First-principles data

formula; symmetry; system; theory; result
Na5 Sb4 Te10 Y1; I4₁/a; -; DFT-r2SCAN; cell volume per atom 31.6 Å³/atom
Ni23 Os1 Si8; P4/mmm; -; DFT-r2SCAN; cell volume per atom 10.6 Å³/atom
Pd1 Sn4 Te4; P-43m; (310) surface plane; r²SCAN+rVV10; surface energy σ 0.33 J m-2
K2Zr3Te4; R3m; -; rev-vdW-DF2; cell volume per atom 29.9 Å³/atom
Co2 Mn3 O8; P4₃32; -; r²SCAN+U; "G 61 GPa; modulus of elasticity in tension 163 GPa"
NaSr3SiS3; P-1; -; DFT-r2SCAN; net spin moment 0.00 μ_B/atom
F1 Pb26 Rb1 Se26; Cm; -; HSEsol; "mass density 8.14 g cm⁻³; signed distance to the hull of all other phases (positive above) 20 meV/atom"
C2 Hf1 Ta1; R-3m; neutral hafnium-site vacancy (V_{Hf}), Hf-rich chemical potentials; DFT-r2SCAN; defect formation enthalpy ΔHf 5.84 eV
Cu4 Mg4 Ni1 O9; C2/m; (80-1) surface plane, slab: large; the study of adsorption in HSE06+D4 (starting from r²SCAN's structures); OH adsorption energy (HSE06+D4) 1.86 eV
Mg1 Pd4; I4/m; (001) surface plane; DFT-r2SCAN; surface energy σ 1.62 J m-2
As1 Cu1 Ge1 Te1; C2/m; -; DFT-r2SCAN; net spin moment 0.00 μ_B/atom
La2AcNi6B6C3; Fmmm; (011) surface, no spin; DFT-r2SCAN; surface energy σ 1.20 J m-2